At the r2SCAN level, monoclinic C₃NbTi₅ (C2/m, monoclinic) shows a r²SCAN work of adhesion Wad with GaN(101̄0) of 3.07 J m⁻² and a wetting ratio on GaN(101̄0) (r2SCAN) of 0.51.
According to r2SCAN, orthorhombic CTi₂ (Pnma, orthorhombic) has a r²SCAN work of adhesion Wad with GaN(101̄0) of 2.30 J m⁻², a r2SCAN interfacial energy with GaN(101̄0) of 1.76 J m⁻² and a wetting ratio on GaN(101̄0) (r2SCAN) of 0.52.